Computed values

[HSE06] monoclinic F12 Sb3 Y1 [Cm]: calculated band gap E_g = 5.93 eV
[HSE06] cubic intermetallic TiIrZnAl [F-43m]: calculated band gap E_g = 0.71 eV